Simulation summary

monoclinic HfO$_2$(001) hydroxylated to 7.6 bridged OH groups/nm², surface Hf atom (bonded to 6 O, and to O of the adsorbate; 1.1 Å below the adsorbate-free surface's top heavy atom) beside adsorbed atomic O, adsorbate coverage of 0.95 per nm²
functional: PBEsol ΔSCF on r²SCAN+rVV10 geometries
remark: its lab check passed, but had no case like this; its calibration, in a metal, may not carry over; less sure for a transition metal in a compound
Hf 4f7/2 BE (vs. E$_{vac}$ of the adsorbate-free surface, one-point calibration to experiment): 21.12 eV

α-Al$_2$O$_3$(0001) hydroxylated to 15.3 bridging OH/nm², reaction O-H* + Ti(C5Me5)(OMe)3 → O-Ti(C5Me5)(OMe)2* + MeOH (first ligand exchange), 1.37 nm² supercell
functional: r²SCAN+rVV10
remark: not checked against measurements; other bonds change too
overall reaction energy ΔE (isolated reactants → isolated products): 0.00 eV
reaction energy from isolated reactants to adsorbed products (before desorption): -0.78 eV
desorption energy E$_{des}$ of the gaseous product: 0.79 eV

amorphous Ga-Zn mixed oxide with a molar Ga-to-Zn ratio of 5:1, O atom (neighbours Ga at 1.85 Å (which has 4 O), Ga at 1.89 Å (5 O), Ga at 2.06 Å (6 O)), pristine, quenched model 6
functional: r²SCAN ΔSCF
remark: not checked against measurements; a learned potential made the glass
O 1s BE shift vs. mean O BE of the defect-free film: -0.43 eV

bilayer of PtSSe (Se-Pt-S from the bottom) on GaS in AbbA AbC stacking, sites labeled bottom to top, uppercase for anions and lowercase for cations, strained to the same lattice parameter
functional: LDA
remark: not checked against measurements
ΔE$_{stack}$ (reference: AbbA BcA): 57.79 meV per unit cell
vertical separation between the closest atomic planes of neighboring layers: 3.752 Å
electrostatic potential offset between vacuum plateaus (top minus bottom): -738.9 mV

4H-SiC (space group P63mc), Sc on Si's site next to interstitial C, 4H polytype, charge 0, spin 1/2, on the quasi-cubic site of Si, about Cs symmetry, nucleus: C with 4 Si at 1.87 to 1.89 Å, 3.01 Å from the atom with the most spin, mean of 2 alike
functional: r²SCAN on HSE06 geometries
Voronoi spin population of the atom: 0.020 electrons

surface reaction RuH$_2$(PF$_3$)_ads → RuH(PF$_3$)_ads + H_ads on RuAl(110), Al/Ru termination
functional: optB88-vdW//rev-vdW-DF2
remark: the same calculation in rev-vdW-DF2 missed its lab check; a ligand is bound by another atom than usual
activation barrier relative to the adsorbed reactant: 0.12 eV

AlN(0001) otherwise covered with H, reaction SiH2Cl2(g) + NH2* → NH(SiH2Cl)* + HCl(g) (exchange with a surface group; the molecule's Si atom gives one of its own H atoms to the leaving group, and takes the surface's) at a surface Al atom, H on three top atoms in four, a neighbouring Al bears H, 1.00 nm² cell
functional: r²SCAN+rVV10
remark: the surface rearranged as it relaxed
ZPE(separated products) − ZPE(separated reactants): -0.14 eV

a 4-atom Pd cluster on TiN(111), with a full layer of F in the places of the next N, lowest form found, unreacted with the surface
functional: r²SCAN+rVV10
remark: this method missed its lab check; rests on an intact structure that is metastable against reacting with the surface; an idealized termination
cluster binding energy per atom vs. separated adatoms on the surface (positive = bound): 1.00 eV
energy cost of splitting off one atom as an isolated adatom: 2.18 eV
energy released per atom on forming the adsorbed cluster from free gas-phase atoms (positive if exothermic): 2.11 eV
reaction energy for dissociation into adsorbed fragments of 2 and 2 atoms: 4.29 eV

cubic calcium difluoride, Bi-for-Ca substitution ($\mathrm{Bi_{Ca}}$)
functional: r²SCAN
local magnetic moment on the Bi atom in charge state +2, within its PAW sphere: 0.22 Bohr magnetons
local magnetic moment on the Bi atom in charge state -2, within its PAW sphere: 0.55 Bohr magnetons

NH$_3$(ads) → NH$_2$(ads) + H(ads) on Mo(321) at a N(CH$_3$)$_2$ precoverage of 3.6 nm⁻², surface cell area 1.11 nm²
functional: optB88-vdW//rev-vdW-DF2
remark: the same calculation in rev-vdW-DF2 missed its lab check on clean surfaces' barriers; any barrier to entering the layer is left out
transition-state energy referenced to the vapour-phase reactant: -0.04 eV

the reaction Cu(hfac)(cod)(g) + 1/2 SiH(CH3)3(g) → Cu(s) + 1/2 Si(CH3)3(OC(CF3)(CHC(CF3)(O)))(g) + 1/2 Hhfac(g) + cod(g), Hhfac: hexafluoroacetylacetone (enol), cod: 1,5-cyclooctadiene, hfac: hexafluoroacetylacetonate
functional: ωB97M(2) with measured sublimation enthalpies
remark: the same calculation in ωB97M-V missed its lab check
Δ$_r$H(298 K): 0.11 eV

unpassivated InP(110) surface, etch step HF(g) → F (on 1 In) + H (on 1 P) (HF splitting its H-F bond, starting over In and P), 1.47 nm² surface cell
functional: transition-state theory on HSE06-D3(BJ)//r²SCAN+rVV10
remark: not checked against measurements
log₁₀[r(1 Torr, 600 °C)/s⁻¹] for reaction from the gas phase (r per free site): 4.8
log10(k/s⁻¹) for barrier crossing from the adsorbed state at 25 °C: 8.1
log10(k/s⁻¹) for barrier crossing from the adsorbed state at 250 °C: 9.9
log10(k/s⁻¹) for barrier crossing from the adsorbed state at 600 °C: 10.8